DFT results

At the HSE06 on r2SCAN+rVV10 geometries level, a free-standing brookite TiO2(001) slab with 3 cation layers (indexed on a 9.2 × 5.4 × 5.1 Å cell, bare) (remark: not checked against measurements; it may have no barrier to the lower form; only metastable; the k-mesh can miss a band edge) shows an ionisation energy (mean of both faces) of 7.61 eV, an electron affinity (mean of both faces) of 4.16 eV and a calculated band gap (counting any surface states) of 3.45 eV.

According to one-shot HSE06 on r2SCAN+rVV10 orbitals and geometries, a freestanding HfO2 membrane with (101) faces and 6 cation layers, derived from the tetragonal P42/nmc polymorph (indexed on a 3.6 × 3.6 × 5.2 Å cell, bare, doped with 1 Y for Hf and 1 interstitial H per 45 Å² cell, dopants in the outermost cation layer) (remark: not checked against measurements; the doped film is only metastable; the k-mesh can miss a band edge) has an ionisation energy (face near the dopants) of 6.44 eV, an ionisation energy (far face) of 7.91 eV, an electron affinity (face near the dopants) of 0.94 eV, an electron affinity (far face) of 2.41 eV and a calculated band gap (counting any surface states) of 5.50 eV.

At the HSE06 on r2SCAN+rVV10 geometries level, a freestanding Hf0.5Zr0.5O2 membrane with (110) faces and 6 cation layers, derived from the tetragonal P42/nmc polymorph (indexed on a 3.6 × 3.6 × 5.2 Å cell, Hf and Zr in alternate planes, at -1.5% biaxial strain, bare) (remark: not checked against measurements; it may have no barrier to the lower form; only metastable; the k-mesh can miss a band edge) shows an ionisation energy (mean of both faces) of 8.38 eV, an electron affinity (mean of both faces) of 3.31 eV and a calculated band gap (counting any surface states) of 5.07 eV.

According to one-shot HSE06 on r2SCAN+rVV10 orbitals and geometries, an unsupported 8-cation-layer slab model of the (0001) surface of α-Al2O3 (corundum, R-3c) (indexed on a 4.8 × 4.8 × 13.0 Å cell, with 3 H2O taken up on each face per 20 Å² cell) (remark: not checked against measurements; sensitive to the arrangement of H; the k-mesh can miss a band edge) has an ionisation energy (mean of both faces) of 6.34 eV.

At the r2SCAN+rVV10 level, a free-standing (001) film of 6 cation layers cut from tetragonal (P42/nmc) HfO2 (indexed on a 3.6 × 3.6 × 5.2 Å cell, bare) (remark: not checked against measurements; the k-mesh can miss a band edge) shows an ionisation energy (mean of both faces) of 7.68 eV, an electron affinity (mean of both faces) of 3.45 eV and a calculated band gap (counting any surface states) of 4.23 eV.

At the one-shot HSE06 on r2SCAN+rVV10 orbitals and geometries level, a freestanding ZrO2 membrane with (110) faces and 6 cation layers, derived from the tetragonal P42/nmc polymorph (indexed on a 3.6 × 3.6 × 5.2 Å cell, with 1 × (O added as a peroxide) on each face per 26 Å² cell) (remark: this method missed its lab check; it may have no barrier to the lower form; only metastable; the k-mesh can miss a band edge) shows an ionisation energy (from the bulk band edge, mean of both faces) of 8.81 eV.

At the one-shot HSE06 on r2SCAN+rVV10 orbitals and geometries level, a free-standing rock-salt (Fm-3m) MgO(110) slab with 10 cation layers (2×2 cell, with 1 × (O replaced by 2 Cl) on each face per 50 Å² cell) (remark: this method missed its lab check; the k-mesh can miss a band edge) shows an ionisation energy (from the bulk band edge, mean of both faces) of 7.87 eV.

At the r2SCAN+rVV10 level, a freestanding (110) film of cubic-phase CeO2 (fluorite, space group Fm-3m) with a thickness of 3 cation layers (bare) (remark: the same calculation in HSE06 missed its lab check; the k-mesh can miss a band edge) shows an ionisation energy (from the bulk band edge, mean of both faces) of 5.31 eV.

At the r2SCAN+rVV10 level, a free-standing (010) film of 7 cation layers cut from β (C2/m) Ga2O3 (indexed on a 12.2 × 3.0 × 5.8 Å cell, bare) (remark: not checked against measurements; it may have no barrier to the lower form; only metastable; the k-mesh can miss a band edge) shows an ionisation energy (face with the higher vacuum level) of 6.57 eV, an ionisation energy (face with the lower vacuum level) of 6.38 eV, an electron affinity (face with the higher vacuum level) of 4.83 eV, an electron affinity (face with the lower vacuum level) of 4.63 eV and a calculated band gap (counting any surface states) of 1.74 eV.

According to r2SCAN+rVV10, an unsupported (100) nanosheet of 6 cation layers taken from the Pbcn polymorph of SnO2 (isostructural with α-PbO2) (indexed on a 4.7 × 5.7 × 5.2 Å cell, bare) (remark: not checked against measurements; the k-mesh can miss a band edge) has an ionisation energy (mean of both faces) of 8.29 eV, an electron affinity (mean of both faces) of 6.61 eV and a calculated band gap (counting any surface states) of 1.68 eV.

At the r2SCAN+rVV10 level, a free-standing (100) slab of polar orthorhombic (Pca21) ZrO2 with 6 cation layers (polar axis c, 1×2 cell, bare, doped with 2 Y for Zr and 1 O vacancy per 51 Å² cell, dopants in the second cation layer) (remark: not checked against measurements; the doped film is only metastable; the k-mesh can miss a band edge) shows an ionisation energy (face near the dopants) of 7.18 eV, an ionisation energy (far face) of 7.58 eV, an electron affinity (face near the dopants) of 3.42 eV, an electron affinity (far face) of 3.81 eV and a calculated band gap (counting any surface states) of 3.77 eV.

According to r2SCAN+rVV10, a free-standing (10-10) film of 6 cation layers cut from wurtzite (P63mc) ZnO (bare) (remark: the same calculation in HSE06 missed its lab check; the k-mesh can miss a band edge) has an ionisation energy (from the bulk band edge, mean of both faces) of 6.26 eV.